{"compound": "diamond-cubic Ge", "space_group": "Fd-3m", "system": "interstitial W", "method": "DD-RSH-CAM", "remark": "this charge state isn't settled", "distance from the W atom to its nearest neighbour, Ge (charge +2) [Å]": 2.48}